First-principles data

At the GGA-PBEsol level, PdPtIn2 [Immm] shows a unit cell dimension a of 4.594 Å, a b-axis lattice constant of 4.605 Å, a cell length c of 6.526 Å, a theoretical density of 12.78 g/cm³, a mean nearest-neighbour (NN) spacing of 2.817 Å and a Pt–neighbour distance averaged over the 8 closest atoms of 2.820 Å.

At the r²SCAN level, CdY2Ag [P4/mmm] shows a unit cell dimension a of 3.665 Å, a cell length c of 7.431 Å, a theoretical density of 6.624 g/cm³ and a mean nearest-neighbour (NN) spacing of 3.165 Å.